Calculated properties

CH3CH(CH3)OH(ads) → CH3CH(CH3)O(ads) + H(ads) on acetylacetonate-covered Rh(111) (1.9 ligands/nm²), 1.57 nm² cell, acac: acetylacetonate; harmonic transition-state theory on rev-vdW-DF2 (remark: this method missed its lab check on clean surfaces' barriers; the barrier may be too high, as the path starts above the reactants' lowest state; any barrier to entering the layer is left out; may be too fast, as any rise to the separated fragments isn't counted); decadic logarithm of the reactive sticking coefficient at 300 °C in the absence of blocking by the layer: -3.2
transfer of an H atom from adsorbed Mo((CH3)3CN)2(N(CH3)2)2 to the Mo(321) surface, giving Mo(CH3C(CH2)(CH3)N)((CH3)3CN)(N(CH3)2)2* + H*, with 7.8 O atoms per nm² already adsorbed, surface cell area 1.67 nm²; harmonic transition-state theory on optB88-vdW//rev-vdW-DF2 (remark: the same calculation in rev-vdW-DF2 missed its lab check on clean surfaces' barriers; the layer rearranges into a higher form than its reference, and a lower one may exist; may be too fast, as any rise to the separated fragments isn't counted); decadic logarithm of the reactive sticking coefficient at 300 °C in the absence of blocking by the layer: 0.0